We ran PBEsol on Al₃Co₆NiTaTi in Pmm2 (remark: doubtful: the cell and its end members may not have kept one structure) and found that its ΔE_mix vs. Pmm2 Ti₂TaCo₆Al₃ and Pmm2 Ni₂TaCo₆Al₃ is -13.36 meV atom⁻¹.